formula  space group  case  theory  result
ordered In0.5Al0.5P(010)  No. 26  -  r2SCAN+rVV10  ionization potential (IP) 5.57 eV
MgIn2GeSb4  I-42m  -  HSE  calculated bandgap 0.70 eV
Ru2Si  Pnma  -  r2SCAN, from the Fermi surface  mean free-carrier plasma frequency ωpl 3.62 eV
Tc2Ti  No. 139  Cu at infinite dilution  r²SCAN  Cu solution energy E_sol 0.28 eV; solution enthalpy ΔH_sol of Cu at the solid solubility limit 0.28 eV; ΔV_rel(Cu) -3.7 Å3; enthalpy of solution at saturation relative to that from the pure element 0.00 eV
Sr2GeO4  Fd-3m  -  r²SCAN  modulus of rigidity 56 GPa; modulus of elasticity 146 GPa
Re2Nb3TiB4  No. 38  -  r²SCAN  magnetization M 0.00 μB/atom
GaO(OH)  P63mc  -  r2SCAN+rVV10, averaged at 300 K  avg. mh* 3.38 mₑ
Pt2Pd5Fe2(13-1)  No. 12  -  r²SCAN  E_surf 1.58 J/m²
Sc2InN  P63/mmc  (10-10) surface  r²SCAN  work function Φ 3.49 eV
Al6Mg9Na8SiP16  No. 1  -  HSE  calculated bandgap 2.43 eV
Fe3Ni4Zn  P4/mmm  -  r²SCAN  ρ_calc 8.54 g/cc; formation energy with respect to competing phases 35 meV/atom; cohesive energy per atom 4.37 eV/atom; D(EF) 0.49 per eV per atom
K2Ba3Hf2O5ClF5  P4mm  -  HSE  calculated bandgap 4.76 eV
CsSc17Hf8Se28S14  C2/m  -  r2SCAN+rVV10  average volume per atom 26.2 A^3/atom
GaNi2BiO6  No. 146  -  HSE  calculated minimum direct band gap 2.24 eV; ρ_calc 7.55 g/cc; formation energy with respect to competing phases 66 meV/atom
Ti2NiCuBa4O12  No. 8  -  HSE  calculated minimum direct band gap 1.76 eV
BeHgF4  No. 63  -  r²SCAN  average volume per atom 12.3 A^3/atom